First-principles data

According to vdW-DF-C09, Ni$_{6}$TiSi$_{4}$ in No. 187 has a density of states within about 0.4 eV of the Fermi level of 0.534 states/eV per atom.
At the PBEsol level, Ni$_{3}$InAl$_{2}$(1 1 0) in No. 123 (d$_{slab}$ = 6.2 Å) (remark: doubtful) shows a density of states within about 0.2 eV of the Fermi level of 0.567 states/eV per atom.
According to r2SCAN, the neutral point defect v$_{\mathrm{Ge}}$ (next to 3 Ge, 2 Si, 2 Ti and 3 V) in Ti$_{3}$VGe$_{4}$Si$_{4}$ in No. 5 (36-atom supercell) has a density of states within about 0.4 eV of the Fermi level of 0.413 states/eV per atom.
According to PBEsol, the neutral point defect Zn$_{\mathrm{Ag}}$ (site 2 of 3) in Sr$_{2}$Ag$_{4}$Zn$_{3}$In in No. 115 (30-atom host supercell, chemical potentials taken from the elemental phases) (remark: doubtful: it relaxed to a cell whose proportions differ from the given one's by over 8%) has a formation energy of 0.06 eV.